Computed values

Calculations on CdSiAsCl (space group P3m1) with DFT-LDA (remark: doubtful) yield a near-Fermi-level density of states (DOS, window half-width ≈ 0.2 eV) of 0.227 states/eV per atom. With DFT-LDA, we obtain for YLa (space group P6₃/mmc, hexagonal) (external pressure of 4 GPa) a near-Fermi-level density of states (DOS, window half-width ≈ 0.2 eV) of 1.229 states/eV per atom and a ΔH relative to P6̄m2 of -5.76 meV/atom. With revPBE, we obtain for PtHfSi₂ (space group Pmma, orthorhombic) a near-Fermi-level density of states (DOS, window half-width ≈ 0.2 eV) of 0.472 states/eV per atom. With DFT (PBE), we obtain for hcp lutecium a near-Fermi-level density of states (DOS, window half-width ≈ 0.2 eV) of 1.753 states/eV per atom. With BLYP, we obtain for SnNi₃ (space group Pmmn, orthorhombic) (remark: doubtful) a near-Fermi-level density of states (DOS, window half-width ≈ 0.2 eV) of 0.746 states/eV per atom. Calculations on WSnS₂Se₂ (space group P3m1, trigonal) with optB88-vdW yield a near-Fermi-level density of states (DOS, window half-width ≈ 0.2 eV) of 0.285 states/eV per atom. Calculations on tungsten monocarbide (space group P6₃mc, hexagonal) ((0001)-plane biaxial strain: +3.6%) with DFT-LDA yield a near-Fermi-level density of states (DOS, window half-width ≈ 0.2 eV) of 0.433 states/eV per atom, a strain energy of 55.11 meV/atom and a ⟨σ∥⟩ (tension positive) of 20.57 GPa. With r2SCAN+rVV10, we obtain for ordered SnS₁.₅Se₀.₅ (space group P3m1, trigonal) a near-Fermi-level density of states (DOS, window half-width ≈ 0.2 eV) of 0.286 states/eV per atom. With RPBE, we obtain for WSi (space group P6̄m2, hexagonal) a near-Fermi-level density of states (DOS, window half-width ≈ 0.2 eV) of 0.332 states/eV per atom and an average Fermi velocity of 4.831 10⁵ m/s. With r2SCAN meta-GGA, we obtain for Sn₈AuPd (space group C222, orthorhombic) a near-Fermi-level density of states (DOS, window half-width ≈ 0.2 eV) of 0.343 states/eV per atom. Calculations on AuLa₂Ge₃Si₃ (space group Amm2, orthorhombic) (external pressure of 1 GPa) with DFT (PBEsol) yield a near-Fermi-level density of states (DOS, window half-width ≈ 0.2 eV) of 0.266 states/eV per atom. With DFT (PBE), we obtain for AlAuMn₂ (space group Pmmm, orthorhombic) ((001)-plane biaxial strain: -0.75%) a near-Fermi-level density of states (DOS, window half-width ≈ 0.2 eV) of 0.757 states/eV per atom, an average Fermi velocity of 3.166 10⁵ m/s, a spin polarization near EF of -51.76 % and a largest atomic spin magnetic moment of 3.244 Bohr magnetons. With rSCAN, we obtain for Hf5Al2C3 (space group R-3m) (remark: doubtful) a near-Fermi-level density of states (DOS, window half-width ≈ 0.2 eV) of 0.220 states/eV per atom. Calculations on W₅Nb (space group Cmmm, orthorhombic) (external pressure of 6 GPa) with DFT (PBE) yield a near-Fermi-level density of states (DOS, window half-width ≈ 0.2 eV) of 0.409 states/eV per atom. With DFT (PBE), we obtain for TiMoN2 (space group P63/mmc) (+1% biaxial strain in the (0001) plane) a near-Fermi-level density of states (DOS, window half-width ≈ 0.2 eV) of 0.612 states/eV per atom. Calculations on W4Mo3 (space group Fmm2) (-1.5% biaxial strain in the (001) plane) with DFT (PBE) yield a near-Fermi-level density of states (DOS, window half-width ≈ 0.2 eV) of 0.534 states/eV per atom.